Simulation summary

When a two-dimensional structure of Ga1 S1 is calculated with hybrid DFT (HSE06), the VBM depth below vacuum is 6.79 eV. When a film, in (110) orientation, of In1 Sb1 (about 9 Å thick, with As for the outermost Sb) is calculated with HSE06@PBE, the VBM depth below vacuum is 4.99 eV. We ran PBE+D3(BJ) on a two-dimensional structure of Bi1 Nb1 S2 Se2 (Pm, no. 6) (3 layers) (remark: doubtful) and found that its VBM depth below vacuum is 5.43 eV. When a (11-20)-oriented surface of CuPt-ordered InAs0.5Sb0.5 (8.9 Å film) is calculated with DFT (PBEsol), the VBM depth below vacuum is 4.75 eV. We ran HSE06@PBE on a (010)-oriented surface of O5 Ta2 (Pmmn, no. 59) (19.5 Å film) and found that its VBM depth below vacuum is 6.83 eV. When the (10-10) surface of wurtzite InN (P63mc) (12.3 Å film) is calculated with DFT (r2SCAN), the VBM depth below vacuum is 5.22 eV. We ran DFT (PBEsol) on a (100)-oriented surface of O1 Rb1 (Immm, no. 71) (10.4 Å film) and found that its VBM depth below vacuum is 2.03 eV. We ran DFT (PBE) on neutral Vac_Se (next to 3 Bi) in a sheet of Bi3 Sb1 Se3 Te3 (20-atom cell) and found that its VBM depth below vacuum is 4.94 eV. When a film, in (010) orientation, of Au2 Cs1 Rb1 Se2 (about 11 Å thick (on the ordered crystal's own axes), with K for the outermost Rb) is calculated with DFT (PBE), the VBM depth below vacuum is 4.09 eV. We ran DFT (LDA) on a sheet of CaCdBr4 (P2/m) (1 layer) and found that its VBM depth below vacuum is 7.71 eV. When a (11-20)-oriented surface of ordered ZnS0.5Se0.5 (R3m, no. 160) (7.8 Å film) is calculated with PBE0@PBE, the VBM depth below vacuum is 6.99 eV. When a (110)-oriented surface of ZB GaAs (14.2 Å film) is calculated with HSE06@PBE, the VBM depth below vacuum is 5.25 eV. Experiment gives the (110) surface of GaAs (F-43m) an ionisation energy of 5.4 eV (single crystal, (110) face, cleaved surface, photoelectric yield spectra). We ran hybrid DFT (HSE06) on a (110)-oriented surface of rocksalt BaS (Fm-3m, no. 225) (13.7 Å film) and found that its VBM depth below vacuum is 4.45 eV. As measured, BaS (cubic, Fm-3m) has an ionisation energy of 4.9 eV (298 K, photoelectric threshold). We ran DFT (LDA) on a (010)-oriented surface of thenardite (Na2SO4) (Fddd, no. 70) (12.2 Å film) and found that its VBM depth below vacuum is 6.75 eV. We ran optB88-vdW on a (11-20)-oriented surface of Al1 Ge1 H1 Sr1 (P3m1, no. 156) (4.2 Å film) and found that its VBM depth below vacuum is 3.84 eV. When the (110) surface of anatase TiO2 (I41/amd) (4.0 Å film) is calculated with DFT (PBEsol), the VBM depth below vacuum is 6.01 eV. Experimentally, TiO2 (anatase, I41/amd) has an ionisation energy of 7.3 eV (valence band maximum relative to vacuum).